DFT results

At the r2SCAN meta-GGA level, Ga3B4P7 (space group I-4m2, #119) (biaxially strained by -1% in the (100) plane) shows a mean atomic volume of 14.8 Å^3/atom.
According to rSCAN, CaZn2In (space group Fm-3m, #225) has an average DOS within approximately ±0.2 eV of the Fermi level of 0.306 states/eV per atom.
At the LMBJ level, Al2SeS (space group Cm, #8) shows a harmonic mean of the directional hole effective masses of 0.607 m0.
According to DFT-LDA, ZnCdAl2Br8 (space group P1, #1) has a mean atomic volume of 26.2 Å^3/atom.
According to HSE06 hybrid DFT, ZrNbAs (space group I4/mmm, #139) has an E_f of -1.03 eV atom⁻¹.
At the DFT (PBEsol) level, Sr2Rh3Al (space group R-3m, #166) shows a calculated Eg of 0.00 eV.
According to DFT (PBEsol), KAuSe2O8 (space group P-1, #2) has a Debye temperature derived from elastic moduli of 150.8 K.
At the evGW0@PBEsol level, Na2PtS2 (space group Cmc21, #36) shows a calculated Eg of 2.43 eV.
According to r2SCAN meta-GGA, Ti2FeIr2PdAl2 (space group P-4m2, #115) (biaxially strained by +1% in the (001) plane) has a magnetization M of 0.10 μ_B/atom.
According to SevenNet-0 (machine-learned potential), A15 Ti3Hg (space group Pm-3n, #223) has an E_f of -0.11 eV atom⁻¹.
According to PET-OMat-S (machine-learned potential), In3GaN2As2 (space group Cmm2, #35) has a mean atomic volume of 20.8 Å^3/atom.
According to SevenNet-l3i5 (machine-learned potential), MnSc2S2Se2 (space group P1, #1) has an E_f of -1.26 eV atom⁻¹.
According to r2SCAN meta-GGA, LaHfPt2Ge2 (space group P-3m1, #164) has a mean atomic volume of 20.0 Å^3/atom.
At the r2SCAN meta-GGA level, ReNiB2 (space group Amm2, #38) (remark: without LO-TO splitting) shows a highest Γ-point phonon frequency of 692 cm^-1.
At the DFT (PBEsol) level, fergusonite lanthanum niobate shows an E_f of -3.21 eV atom⁻¹.
At the PBEsol+SOC level, RbVI3 (space group P63/mmc) (remark: not the ground state) shows a magnetization M of 0.60 μ_B/atom.